Compound & Method & Remark & Result \\
\hline
CsF(100) [Fm-3m]/SnO$_{2}$(110) [P4$_{2}$/mnm], lattice match 2 & r2SCAN+rVV10 with HSE06 band edges & - & valence band discontinuity ΔE$_{v}$ (positive if higher in CsF) 0.632 eV; conduction band discontinuity ΔE$_{c}$ (positive if higher in CsF) 5.12 eV \\
KHoS$_{2}$(10-14) [R-3m]/BeO(10-10) [P6$_{3}$mc] & r2SCAN+rVV10 with HSE06 band edges & 4f levels left out & valence band discontinuity ΔE$_{v}$ (positive if higher in KHoS$_{2}$) 2.26 eV; conduction band discontinuity ΔE$_{c}$ (positive if higher in KHoS$_{2}$) -4.16 eV \\
P31c Si3N4(10-10) on P63mc AlN(11-20) & r2SCAN+rVV10 with HSE06 band edges & - & valence band discontinuity ΔE$_{v}$ (positive if higher in Si$_{3}$N$_{4}$) 0.705 eV; conduction band discontinuity ΔE$_{c}$ (positive if higher in Si$_{3}$N$_{4}$) 1.20 eV \\
Ba$_{3}$As$_{14}$(010) [P2$_{1}$/c]/B(11-20) [R-3m], lattice match 2 & r2SCAN+rVV10 with HSE06 band edges & - & valence band discontinuity ΔE$_{v}$ (positive if higher in Ba$_{3}$As$_{14}$) -0.926 eV; conduction band discontinuity ΔE$_{c}$ (positive if higher in Ba$_{3}$As$_{14}$) -1.22 eV \\
SmSF(001) [P4/nmm]/MoS$_{2}$(0001) [P6$_{3}$/mmc] & r2SCAN+rVV10 with HSE06 band edges & 4f levels left out & valence band discontinuity ΔE$_{v}$ (positive if higher in SmSF) -1.52 eV; conduction band discontinuity ΔE$_{c}$ (positive if higher in SmSF) -0.929 eV \\
InSbS$_{3}$(001) [Pnma]/Sr$_{3}$Ti$_{2}$O$_{7}$(001) [I4/mmm] & r2SCAN+rVV10 with HSE06 band edges & - & valence band discontinuity ΔE$_{v}$ (positive if higher in InSbS$_{3}$) 1.05 eV; conduction band discontinuity ΔE$_{c}$ (positive if higher in InSbS$_{3}$) -0.253 eV \\
InGaO$_{3}$(0001) [P6$_{3}$/mmc]/YPO$_{4}$(110) [I4$_{1}$/amd], lattice match 2 & r2SCAN+rVV10 with HSE06 band edges & - & valence band discontinuity ΔE$_{v}$ (positive if higher in InGaO$_{3}$) 0.665 eV; conduction band discontinuity ΔE$_{c}$ (positive if higher in InGaO$_{3}$) -3.91 eV \\
K$_{3}$OI(110) [Pm-3m]/InSe(0001) [P6$_{3}$/mmc] & r2SCAN+rVV10 with HSE06 band edges & - & valence band discontinuity ΔE$_{v}$ (positive if higher in K$_{3}$OI) 1.15 eV; conduction band discontinuity ΔE$_{c}$ (positive if higher in K$_{3}$OI) 2.38 eV \\
SrS$_{2}$(112) [I4/mcm]/BaTiO$_{3}$(100) [P4mm] & r2SCAN+rVV10 with HSE06 band edges & - & valence band discontinuity ΔE$_{v}$ (positive if higher in SrS$_{2}$) 3.07 eV; conduction band discontinuity ΔE$_{c}$ (positive if higher in SrS$_{2}$) 2.16 eV \\
PbF$_{2}$(111) [Fm-3m]/BeO(11-20) [P6$_{3}$mc] & r2SCAN+rVV10 with HSE06 band edges & - & valence band discontinuity ΔE$_{v}$ (positive if higher in PbF$_{2}$) 0.0641 eV; conduction band discontinuity ΔE$_{c}$ (positive if higher in PbF$_{2}$) -4.10 eV \\
Sb$_{2}$Te$_{2}$Se(0001) [R-3m]/GaAs(110) [F-43m], lattice match 3 & r2SCAN+rVV10 with HSE06 band edges & - & valence band discontinuity ΔE$_{v}$ (positive if higher in Sb$_{2}$Te$_{2}$Se) 0.440 eV; conduction band discontinuity ΔE$_{c}$ (positive if higher in Sb$_{2}$Te$_{2}$Se) -0.659 eV \\
MoO$_{3}$(100) [Pnma]/AlNbO$_{4}$(001) [C2/m] & r2SCAN+rVV10 with HSE06 band edges & - & valence band discontinuity ΔE$_{v}$ (positive if higher in MoO$_{3}$) -1.64 eV; conduction band discontinuity ΔE$_{c}$ (positive if higher in MoO$_{3}$) -3.55 eV \\
CoCr$_{2}$O$_{4}$(100) [Fd-3m]/Ga$_{2}$O$_{3}$(100) [C2/m] & r2SCAN+rVV10 with HSE06 band edges & - & valence band discontinuity ΔE$_{v}$ (positive if higher in CoCr$_{2}$O$_{4}$) 0.855 eV; conduction band discontinuity ΔE$_{c}$ (positive if higher in CoCr$_{2}$O$_{4}$) 0.540 eV \\
YNiSb(100) [F-43m]/LaSF(001) [P4/nmm] & r2SCAN+rVV10 with HSE06 band edges & - & valence band discontinuity ΔE$_{v}$ (positive if higher in YNiSb) 2.48 eV; conduction band discontinuity ΔE$_{c}$ (positive if higher in YNiSb) 0.529 eV \\
P63mc GaN(10-10) on I4/mmm Ca4Sb2O(001) & r2SCAN+rVV10 with HSE06 band edges & - & valence band discontinuity ΔE$_{v}$ (positive if higher in GaN) -1.89 eV; conduction band discontinuity ΔE$_{c}$ (positive if higher in GaN) -0.0551 eV \\
NaBr(100) [Fm-3m]/RbTmO$_{2}$(0001) [R-3m] & r2SCAN+rVV10 with HSE06 band edges & 4f levels left out & valence band discontinuity ΔE$_{v}$ (positive if higher in NaBr) -4.52 eV; conduction band discontinuity ΔE$_{c}$ (positive if higher in NaBr) -4.30 eV \\
LaCuO$_{2}$(01-12) [R-3m]/BaZrN$_{2}$(001) [P4/nmm] & r2SCAN+rVV10 with HSE06 band edges & - & valence band discontinuity ΔE$_{v}$ (positive if higher in LaCuO$_{2}$) -1.71 eV; conduction band discontinuity ΔE$_{c}$ (positive if higher in LaCuO$_{2}$) 0.124 eV \\
FeAs$_{2}$(010) [Pnnm]/GeS(100) [Pnma] & r2SCAN+rVV10 with HSE06 band edges & - & valence band discontinuity ΔE$_{v}$ (positive if higher in FeAs$_{2}$) -0.380 eV; conduction band discontinuity ΔE$_{c}$ (positive if higher in FeAs$_{2}$) -0.745 eV \\
WSe$_{2}$(0001) [P6$_{3}$/mmc]/InGaSb$_{2}$(100) [P-4m2] [zincblende (110)] & r2SCAN+rVV10 with HSE06 band edges & - & valence band discontinuity ΔE$_{v}$ (positive if higher in WSe$_{2}$) -0.666 eV; conduction band discontinuity ΔE$_{c}$ (positive if higher in WSe$_{2}$) 0.637 eV \\
AlAs(110) [F-43m]/ZnGa$_{2}$O$_{4}$(100) [Fd-3m], lattice match 2 & r2SCAN+rVV10 with HSE06 band edges & - & valence band discontinuity ΔE$_{v}$ (positive if higher in AlAs) 3.66 eV; conduction band discontinuity ΔE$_{c}$ (positive if higher in AlAs) 1.22 eV \\
Pm-3m CsAu(110) on P42/nmc HgI2(001) & r2SCAN+rVV10 with HSE06 band edges & - & valence band discontinuity ΔE$_{v}$ (positive if higher in CsAu) 1.98 eV; conduction band discontinuity ΔE$_{c}$ (positive if higher in CsAu) 1.28 eV \\
Cmce P(010) on Cmc21 Bi2SiO5(110) & r2SCAN+rVV10 with HSE06 band edges & - & valence band discontinuity ΔE$_{v}$ (positive if higher in P) 1.85 eV; conduction band discontinuity ΔE$_{c}$ (positive if higher in P) -1.49 eV \\
OsSi(110) [P2$_{1}$3]/SiO$_{2}$(01-11) [P3$_{2}$21] & r2SCAN+rVV10 with HSE06 band edges & - & valence band discontinuity ΔE$_{v}$ (positive if higher in OsSi) 4.40 eV; conduction band discontinuity ΔE$_{c}$ (positive if higher in OsSi) -2.67 eV \\
Cmc21 Rb2S3(100) on F-43m ZnTe(110) & r2SCAN+rVV10 with HSE06 band edges & - & valence band discontinuity ΔE$_{v}$ (positive if higher in Rb$_{2}$S$_{3}$) -0.961 eV; conduction band discontinuity ΔE$_{c}$ (positive if higher in Rb$_{2}$S$_{3}$) -0.600 eV \\